{"formula": "amorphous Hf56Nb44 oxide", "xc": "r²SCAN with HSE06's shift", "remark": "a learned potential made the glass", "calculated Tauc bandgap Eg [eV]": 4.37, "n (λ = 633 nm)": 2.112}